adsorbate-free Cu(100) surface, ordered monolayer of the sulfonic acid C18H38O3S (R-SO3H → RSO3* + ½ H2, R = octadecyl), 5.26 molecules per square nanometre, with 2 in the computational cell | BEEF-vdW on rev-vdW-DF2 geometries (remark: not checked against measurements) | reaction energy per molecule relative to the uncoated surface and gas-phase molecules (negative = favorable): -1.84 eV | bare-substrate work function: 4.74 eV